{"compound": "an adlayer of chd on Ru(10-11)", "system": "1.59 nm² cell, chd: 1,3-cyclohexadiene", "method": "RPBE//rev-vdW-DF2", "remark": "not checked against measurements; at best metastable in rev-vdW-DF2", "mean adsorption energy per adsorbate (negative if bound) (0.6 per nm²) [eV]": -0.95, "mean adsorption energy per adsorbate (negative if bound) (2.5 per nm²) [eV]": -0.95}
{"compound": "adlayer of vtms on Al-terminated θ-CuAl2(001)", "system": "1.83 nm² cell, vtms: vinyltrimethylsilane, SiC5H12", "method": "optB88-vdW//rev-vdW-DF2", "remark": "not checked against measurements", "mean adsorption energy per adsorbate (negative if bound) (0.5 per nm²) [eV]": -1.56, "mean adsorption energy per adsorbate (negative if bound) (1.1 per nm²) [eV]": -1.62, "mean adsorption energy per adsorbate (negative if bound) (1.6 per nm²) [eV]": -1.66, "mean adsorption energy per adsorbate (negative if bound) (2.2 per nm²) [eV]": -1.68, "mean adsorption energy per adsorbate (negative if bound) (2.7 per nm²) [eV]": -1.65}
{"compound": "adsorption layer of CH3 on the molybdenum/nitrogen-terminated (001) facet of beta-phase Mo2N", "system": "lateral cell area: 1.08 nm²", "method": "RPBE//rev-vdW-DF2", "remark": "not checked against measurements", "mean adsorption energy per adsorbate (negative if bound) (9.3 per nm²) [eV]": -1.43, "mean adsorption energy per adsorbate (negative if bound) (11.1 per nm²) [eV]": -1.02}
{"compound": "an adlayer of NO on Co/Si-terminated CoSi2(110)", "system": "1.21 nm² cell", "method": "optB88-vdW//rev-vdW-DF2", "remark": "not checked against measurements; the surface itself rearranges; at best metastable in rev-vdW-DF2; a forced packing, past saturation", "mean adsorption energy per adsorbate (negative if bound) (13.2 per nm²) [eV]": -1.37}
{"compound": "adlayer of CH3 on silicon-terminated RhSi (011) of MnP prototype (lattice constants b < a < c)", "system": "lateral cell area: 1.58 nm²", "method": "rev-vdW-DF2", "remark": "not checked against measurements; a forced packing, past saturation", "mean adsorption energy per adsorbate (negative if bound) (11.4 per nm²) [eV]": -1.71}
{"compound": "an adlayer of CH3 on Mo(321)", "system": "1.11 nm² cell", "method": "optB88-vdW//rev-vdW-DF2", "remark": "the surface itself rearranges", "mean adsorption energy per adsorbate (negative if bound) (12.6 per nm²) [eV]": -1.80, "mean adsorption energy per adsorbate (negative if bound) (13.5 per nm²) [eV]": -1.68}
{"compound": "an adlayer of CH3 on Al/Co-terminated CoAl(110)", "system": "0.91 nm² cell", "method": "RPBE//rev-vdW-DF2", "remark": "not checked against measurements; a forced packing, past saturation; the program warned about an electronic state", "mean adsorption energy per adsorbate (negative if bound) (12.1 per nm²) [eV]": -0.67}
{"compound": "an adlayer of NH3 on Mo/Si-terminated tetragonal MoSi2(110)", "system": "1.25 nm² cell", "method": "RPBE//rev-vdW-DF2", "remark": "not checked against measurements; the program warned about an electronic state", "mean adsorption energy per adsorbate (negative if bound) (5.6 per nm²) [eV]": -0.38}